compound	space group	theory	result
BaMgRu2Ge2	P4mm	r²SCAN	interband ε2 (0.5 eV) 26; interband ε2 (0.75 eV) 21; interband ε2 (1 eV) 21; interband ε2 (1.25 eV) 19; interband ε2 (1.5 eV) 14; interband ε2 (2 eV) 13
YZr2Pd9	P4/mmm	r²SCAN	interband ε2 (3 eV) 18; interband ε2 (5 eV) 9.2